Simulation summary

## Sr2LaMg3Pd6Hg3 [F222]
mBEEF results
remark: doubtful: it includes the strain energy of another functional's geometry
energy of mixing from SrMgPd2Hg and LaMgPd2Hg in the I-4m2 structure: 5.746 meV/atom